DFT results

compound & space group & case & theory & remark & result \\
\hline
a-In–Ga–Zn–O with cation ratio In:Ga:Zn = 5:1:3 & - & O atom (bonded to 2 In and 1 Zn; 2.81 Å from the defect) at interstitial H (charge -1; as H on metal; nearest metals In at 2.0 Å, In at 2.0 Å, Zn at 2.4 Å, Zn at 2.8 Å and In at 3.6 Å) & HSE06 on r2SCAN geometries & such values missed their lab check; a learned potential made the glass; usually not the lowest form at this charge & ¹⁷O quadrupole coupling constant (C_Q) 6.07 MHz \\
amorphous hydrogenated silicon carbonitride (a-SiCN:H) containing 39 at.% hydrogen (Si$_{36}$N$_{22}$C$_{28}$H$_{54}$ model) & - & reaction Si-C + H2 → Si-H + H-C of one molecule with one Si-C bond, attack at the Si of one SiN2C2 unit, 1.95 Å bond picked for low saddle-point energy, leaving C attached to 1 H and 3 Si at 85°, 108° and 122° to this bond & r2SCAN+rVV10 & not checked against measurements; the glass is a bond-switching model & relative energy ΔE of the reactant complex (free gas + empty glass = 0) -0.14 eV \\
CH$_3$NH(ads) → CH$_3$(ads) + NH(ads) on Al$_3$Ta(110) with Al termination & - & - & harmonic transition-state theory on optB88-vdW//rev-vdW-DF2 & the same calculation in rev-vdW-DF2 missed its lab check on barriers; the program warned about an electronic state & log10 k$_{fwd}$ (s⁻¹) at 200 °C -5.5; log10 k$_{fwd}$ (s⁻¹) at 300 °C -2.0; log10 k$_{fwd}$ (s⁻¹) at 400 °C 0.5; common logarithm of the rate constant of the back reaction in s⁻¹ per site, at 300 °C and unit coverages -7.2 \\
amorphous Ga-Zn oxide (Ga:Zn = 2:1) & - & O atom (neighbours Ga at 1.86 Å (which has 4 O), Ga at 1.90 Å (5 O), Ga at 2.04 Å (5 O); 3.81 Å from the defect) at an O vacancy (charge 0; the missing O was bonded to 3 Ga; nearest metals Ga at 1.4 Å, Ga at 1.6 Å, Ga at 2.3 Å, Zn at 3.2 Å and Ga at 3.3 Å) & HSE06 on r2SCAN geometries & such values missed their lab check; a learned potential made the glass & ¹⁷O quadrupole coupling constant (C_Q) 4.80 MHz; EFG asymmetry parameter η 0.44 \\
4H-SiC(0001), with one H on each top Si atom, after adsorbing 3.1 HF per nm² & - & reaction HF(g) → HF(surface, split or whole), simulation cell with a 0.98 nm² cross-section parallel to the surface & HSE06//r2SCAN+rVV10 & r2SCAN+rVV10 missed its lab check on metals; a rebuilt layer, which a real surface needn't reach; on the hexagonally stacked one of this polytype's two terraces & average ΔE of reaction over the coverage range from zero to the present coverage -0.84 eV; mean energy change of the reaction on going from 2.0 nm⁻² to this coverage -0.98 eV \\
Mo(110) (clean surface) & - & reaction Hf(NMe2)4 → C8H23HfN4* + H* (by C-H scission; Hf(NMe2)4 = tetrakis(dimethylamido)hafnium) at a full inhibitor layer of ethanol (bound by EtOH → C2H5O* + ½ H2; 5.9 per nm²), less one molecule per cell,, 1.54 nm² periodic slab, gas held at 10 Pa & transition-state theory on rev-vdW-DF2//r2SCAN+rVV10 & not checked against measurements; the reference layer relaxed to a lower form; with estimated vibrations & Arrhenius activation energy of the surface reaction starting from the adsorbed state at 250 °C 1.11 eV; log10 of the forward rate constant from the adsorbed state (s⁻¹) at 250 °C -1.6; log10 of the reverse rate constant in s⁻¹ at 250 °C 3.2; log10 of the reaction probability per surface collision at 250 °C -16.5 \\
wurtzite AlN with Si on 18.8% of the cation sites and compensating vacancies on 6.25% of the cation sites & - & stress-free, one quasi-random Al36Si9N48 cell & HSE06 hybrid DFT & this method missed its lab check & theoretical electronic band gap (counting any defect levels) 4.63 eV \\
a-In–Ga–Zn–O with cation ratio In:Ga:Zn = 4:1:1 & - & O atom (bonded to 2 In and 1 Ga; to 3 In and 1 Ga without the defect; 3.48 Å from the defect) at an O vacancy (charge +2; the missing O was bonded to 2 In and 2 Zn; nearest metals In at 2.0 Å, Zn at 2.4 Å, In at 2.7 Å, Zn at 2.8 Å and In at 3.4 Å) & LAK on r2SCAN geometries & such values missed their lab check; a learned potential made the glass; includes a lasting rearrangement of the glass & ¹⁷O quadrupole coupling constant (C_Q) 5.02 MHz \\
InGaZnO$_4$ & P2/m, monoclinic & substitutional Ir on the Ga site (Ir$_\text{Ga}$), Ga and Zn ordered in rows, charge +2, atom: O with 1 Ir at 1.84 Å, 2 Zn at 2.08 to 2.09 Å and 1 Ga at 2.39 Å, 1.8 Å from the defect & r2SCAN ΔSCF & such values missed their lab check; less sure, as charge may have moved towards the hole & O 1s BE shift referenced to the same crystallographic site in the pristine host 1.89 eV; O 1s BE shift referenced to the mean over O sites in the pristine host 1.96 eV; screening contribution to the O 1s binding-energy shift with respect to the corresponding site in the pristine crystal -0.75 eV \\
B2H6 adsorbed on fluorinated monoclinic HfO2(-111), with 18.3 F per nm² & - & coverage 0.76 per nm², intact & ωB97M-V//r2SCAN+rVV10 & not checked against measurements; the surface is metastable, as it has a lower form & E$_{ad}$ (negative values indicate attraction to the surface) -0.41 eV \\
Ru(0001) with adsorbed CHC(CF$_3$)O & - & - & rev-vdW-DF2 & - & shortest interfacial C–Ru bond, adsorbate C to surface Ru 2.05 Å; shortest interfacial O–Ru bond, adsorbate O to surface Ru 2.04 Å; adsorbate C–H bond length 1.12 Å; maximum C–C bond distance in the adsorbate 1.53 Å; adsorbate C–O bond length 1.33 Å; d$_{max}$(C-F) within the adsorbate 1.36 Å \\
intergranular diffusion of Ni along the Σ5 (310)[001] symmetrical tilt boundary in fcc Cu & - & - & r2SCAN meta-GGA & this method missed its lab check & energy change on segregation from the lowest-energy site in bulk Cu (negative if energetically favourable) 0.00 eV \\
Si dangling bond with three Si back-bonds near the SiO$_2$/Si$_{0.75}$Ge$_{0.25}$(001) interface, the Si$_{0.75}$Ge$_{0.25}$ strained to Si & - & 0.8 Å into the Si0.75Ge0.25 from interface 2, total charge 0, reaction: Si• + H2 → Si-H + H & r2SCAN+rVV10 & one path at one site in one model; the released atom ends up bonded, not free; an end point may not be fully relaxed; the path dips below its end; the same calculation in HSE06 missed its lab check & reverse barrier 0.86 eV; reaction energy 0.22 eV \\
gaseous LaF3 & - & name: lanthanum trifluoride & binary-encounter-Bethe (BEB) theory on Hartree-Fock orbitals with an ωB97M-V threshold & not checked against measurements; Hartree-Fock's electronic state may differ from DFT's & 15 eV total electron ionisation (EI) cross-section 0.183 Å²; 20 eV total electron ionisation (EI) cross-section 1.33 Å²; 30 eV total electron ionisation (EI) cross-section 3.40 Å²; 50 eV total electron ionisation (EI) cross-section 5.87 Å²; 70 eV total electron ionisation (EI) cross-section 6.94 Å²; 100 eV total electron ionisation (EI) cross-section 7.42 Å² \\
a shorted capacitor of polar (Pca21) Hf0.5Zr0.5O2 (001) between Ir(001) electrodes & - & 8 cation planes thick, ordered alloy, fcc Ir strained to fit the film, abrupt single-domain model, polarization counted from cubic fluorite & PBEsol on r2SCAN+rVV10 geometries & the same calculation in HSE06 missed its lab check; the electrode is strained by up to 7.4%; an electrode reconstructed & n-type SBH (polarization away from the interface) 1.98 eV; electron barrier height for polarization directed toward the interface 2.41 eV; φ$_{Bp}$ at the interface where P points from the electrode into the film 2.06 eV; Schottky barrier for holes Φ$_{Bp}$ (P toward the contact) 1.63 eV \\
MgO & - & H interstitial (H$_\text{i}$), charge state -1, free-carrier scattering neglected, defect concentration 1 × 10²⁰ cm⁻³, T = 300 K, RTA & PBEsol (partly with r2SCAN force constants) + T-matrix and Boltzmann transport & the same calculation in r2SCAN missed its lab check on dopants that give free carriers; the defect's scattering is probably a little low & frequency below which phonons carry 50% of the heat 6.1 THz; phonon mean free path ℓ at which the normalised accumulated κ is 50% 29 nm \\